Formula, Functional, Height of Hf above the clean surface's top atoms [Å], Displacement of Hf from the lattice site [Å], Distance from Hf to the nearest Mo [Å], Bader charge of Hf [e], Largest displacement of a host atom [Å]
Hf substituting for one Mo atom at a depth of 0.7 Å in Mo(111), rev-vdW-DF2, -0.53, 0.20, 2.75, 0.81, 0.20